Calculated properties

When an O atom (neighbours Zn at 1.96 Å (which has 4 O), Ga at 2.07 Å (5 O), In at 2.28 Å (6 O), In at 2.31 Å (5 O); 2.84 Å from the defect) at an O vacancy holding two H (charge +1; as one H on metal and a hydroxyl; the missing O was bonded to 1 In and 2 Ga; nearest metals Ga at 2.0 Å, Ga at 2.2 Å, In at 2.3 Å, Zn at 2.9 Å and Zn at 3.0 Å) in amorphous InGaZnO4 is calculated with HSE06 on r2SCAN geometries (remark: a learned potential made the glass; it may ionize in a larger cell; this form is never the stable one in HSE06), the net s spin on the atom (in its PAW sphere) is 0.008 electrons and the net p spin on the atom (in its PAW sphere) is 0.040 electrons.